{"formula": "Y2NbVO8", "sg": "I-4m2", "xc": "HSE06", "formation energy [eV per atom]": -3.2}
{"formula": "Ba₂GaAgO₄", "sg": "P4/mmm, no. 123", "xc": "r2SCAN", "formation energy [eV per atom]": -2.2}
{"formula": "CrPt", "sg": "P4/mmm, no. 123", "case": "-2% [001] uniaxial strain", "xc": "PBEsol", "volume [Å³ per atom]": 13}
{"formula": "CsLuO₂", "sg": "R3̄m, no. 166", "xc": "r2SCAN", "remark": "doubtful: it includes the strain energy of another functional's geometry", "formation energy [eV per atom]": -2.9}
{"formula": "La3Pd2O7", "sg": "I4/mmm", "xc": "PBEsol", "density of states within about 0.4 eV of the Fermi level [states/eV per atom]": 0.179}
{"formula": "pentaboron nonahydride", "sg": "I4mm, no. 107", "xc": "RPA@r2SCAN", "remark": "doubtful: it includes the strain energy of another functional's geometry", "formation energy [eV per atom]": 0.0}
{"formula": "Cs₂CaSnO₄", "sg": "P2/m, no. 10", "xc": "SevenNet-l3i5 (machine-learned potential)", "volume [Å³ per atom]": 18}
{"formula": "AgCuCdSiS₄", "sg": "I4̄, no. 82", "xc": "r2SCAN", "volume [Å³ per atom]": 21}
{"formula": "COTe", "sg": "R3m", "case": "+1% uniaxial strain along [11-20]", "xc": "optB88-vdW", "remark": "doubtful: the differences between the cells may be largely numerical noise or rounding; without LO-TO splitting", "highest zone-center phonon frequency [cm⁻¹]": 1864}
{"formula": "CuAu-ordered copper indium disulfide", "case": "-0.5% [110] uniaxial strain", "xc": "HSE06", "theoretical band gap [eV]": 1.2, "experiment": "unstrained CuInS2 (chalcopyrite): band gap = 1.5 eV (direct, rounded value)"}
{"formula": "HfZr₆In", "sg": "Cmmm, no. 65", "case": "chemically ordered, P4/mmm", "xc": "r2SCAN+SOC", "density of states within about 0.4 eV of the Fermi level [states/eV per atom]": 1.143}
{"formula": "YRuPO", "sg": "P4/nmm, no. 129", "case": "+1% equibiaxial strain in (001)", "xc": "PBEsol", "density of states within about 0.2 eV of the Fermi level [states/eV per atom]": 0.316, "energy relative to the unstrained cell [meV/atom]": 2.467, "mean in-plane stress, positive in tension [GPa]": 2.595}